Mg₃BiN (space group Pm3̄m, no. 221), substitutional cobalt impurity at the magnesium site (CoMg) | r²SCAN with HSE06 band edges | zero-phonon line (ZPL) for hole capture at q = -1: 0.84 eV | relaxation energy for hole capture in charge state -1: 0.27 eV | average phonon energy for hole capture in charge state -1: 42 meV | lower-bound Huang-Rhys factor for capture of a hole by the defect with charge -1: 6.5 | classical barrier ΔEb for non-radiative hole capture in the -1 charge state: 0.30 eV | luminescence peak if a centre of charge -1 captures a hole radiatively: 0.57 eV
Mg₃Si₆P₈ (space group P4₃32, no. 212), substitutional germanium impurity at the phosphorus site (GeP), Wyckoff position 8c at (0.35, 0.35, 0.35) | r²SCAN with HSE06 band edges | zero-phonon energy for electron capture at a centre of charge 0: 2.01 eV | lattice relaxation energy for electron capture by the 0 charge state: 0.40 eV | mean energy of the phonons coupled to electron capture by a center of charge 0: 33 meV | lower-bound Huang-Rhys factor for capture of an electron by the defect with charge 0: 12.0 | classical electron capture barrier ΔEb (initial charge 0): 1.64 eV | free-to-bound emission peak (radiative electron capture, initial q = 0): 1.61 eV